First-principles data

orthorhombic cesium sodium tin fluoride CsNaSnF6 (space group Pbcn, no. 60) by r2SCAN → density 4.17 g/cm³, energy above competing phases -2 meV/atom, cohesive energy 4.12 eV/atom